Calculated properties

With DFT-PBEsol, we obtain for the point defect Sn_Pt in Pt1 Si2 in #58 (1 in 8) an energy of substitution of 2.63 eV.
With r2SCAN-L, we obtain for Ga2 Pt2 Sc1 Zn2(0001) surface in #166 (20.7 Å film) a calculated band gap of 0.00 eV.
With optB88-vdW, we obtain for the point defect As_Se (next to 2 Bi, 3 In and 1 La) in Bi1 In2 La1 Se4 in #10 (1 in 16) (remark: doubtful: it includes the strain energy of another functional's geometry) an energy of substitution of 1.38 eV.
Calculations on an atomically thin sheet of Se2 Si1 in #115 (2 layers) with rVV10 yield an ionization energy of 4.89 eV.
Calculations on the point defect Va_Zr× (site 4 of 4) in Ni5 Sc1 Sn5 Zr4 in #160 (45-atom cell) with DFT-r2SCAN yield an average outward movement of the atoms coordinating the defect site of -0.047 Å and a maximum change in position of a host atom of 0.056 Å.
Calculations on ZrIr2 in I41/amd with DFT-PBEsol yield a density of states within about 0.4 eV of the Fermi energy of 0.617 states/eV per atom.
With vdW-DF-C09, we obtain for Ir1 Ni1 Sn4(101) surface in #123 (10.9 Å film) a density of states within about 0.2 eV of the Fermi energy of 0.333 states/eV per atom.
With DFT-HSE06, we obtain for Ba2Ge2As3P in C2 a calculated band gap of 0.70 eV.
Calculations on C1 Ir1 V2(112̄0) surface in #194 (4.2 Å film) with DFT-r2SCAN yield a vacuum work function of 4.30 eV.
Calculations on Cr3 Ge2 Mn5 Si2 W4 in #42 with DFT-r2SCAN yield a mass per unit volume of 11.35 g/cm3, an average nearest-neighbor distance of 2.516 Å, a lattice parameter along the a axis of 8.440 Å, a b of 8.442 Å, a lattice parameter c of 11.23 Å and an average distance from Mn to its 14 nearest neighbors of 2.702 Å.
With DFT-r2SCAN, we obtain for O7 P2 Zr1 in #58 a lattice parameter along the a axis of 6.796 Å, a b of 8.483 Å, a lattice parameter c of 5.443 Å, a mass per unit volume of 2.807 g/cm3, an average nearest-neighbor distance of 1.572 Å and a minimum nearest-neighbour distance of 1.510 Å. When O7 P2 Zr1 (cubic, Pa-3) is measured, the density is 3.135 g/cm³.
With TM, we obtain for the point defect In_Al (12-fold site) in Ag2 Al2 Co1 in #107 (1 in 10) (remark: doubtful: it includes the strain energy of another functional's geometry) an energy of substitution of 0.27 eV.
Calculations on a neutral I vacancy in H6CdI2C2N2O2 in P-1 (30-atom cell) with PBEsol+D3(BJ) yield a net spin magnetisation per cell of 1 μB and a largest on-site spin moment of 0.213 μB.
Calculations on the point defect Ag_Cd in As4 Cd2 Si1 Sn1 in #121 (1 in 8) with DFT-HSE06 yield a density of states within about 0.4 eV of the Fermi energy of 0.155 states/eV per atom.
With DFT-r2SCAN, we obtain for the point defect Va_As× (site 2 of 2) in As4 P1 Se3 Y8 in #166 (32-atom cell, from the pure elements) a formation enthalpy of 4.37 eV.
With DFT-HSE06, we obtain for Ba3 Ca1 in #123 (remark: doubtful) an average v_F of 2.235 10⁵ m/s.
With rev-vdW-DF2, we obtain for Pd1 Rh1(112̄0) surface in #156 (5.4 Å film) a vacuum work function of 5.19 eV.
With rMS-RPBEl, we obtain for Ba1 Ga1 In1 Pd1 in #160 (remark: doubtful: it includes the strain energy of another functional's geometry) a formation energy per atom of -0.57 eV atom⁻¹.
With DFT-HSE06, we obtain for Al1 Cu1 Pt1 in #216 (remark: doubtful: it includes the strain energy of another functional's geometry) a formation energy per atom of -0.50 eV atom⁻¹.
With PET-OMAD-S (machine-learned potential), we obtain for Sc2GeTe in R3m an arithmetic mean of the Voigt and Reuss shear moduli of 34.51 GPa, a VRH Young's modulus of 88.87 GPa, a C11 of 109.8 GPa, a C12 of 38.84 GPa, a C13 of 57.52 GPa and a C33 of 101.0 GPa.
With DFT-PBEsol, we obtain for Pd5 Te2(001) surface in #12 (11.8 Å film) (remark: doubtful: a label or description may not fit the structure that was computed) an E_surf of 0.85 J m⁻².
With PET-OMat-S (machine-learned potential), we obtain for the point defect Mg_Sn in Ge1 Ru4 Sn1 Zn2 in #123 (1 in 4) an energy of substitution of 0.57 eV.
Calculations on the point defect Ge_In in In1 Ni4 U1 in #216 (1 in 4) with DFT-r2SCAN (remark: doubtful: the cells may be in different spin or electronic states, so their differences needn't come from the stated change) yield a spin polarization near E_F of 50.30 % and a net spin magnetisation per cell of 1.192 μB.
Calculations on the point defect Va_Yb× in Cu2 Li1 P2 Yb1 in #164 (24-atom cell) with DFT-r2SCAN yield an average outward movement of the atoms coordinating the defect site of -0.040 Å and a maximum change in position of a host atom of 0.307 Å.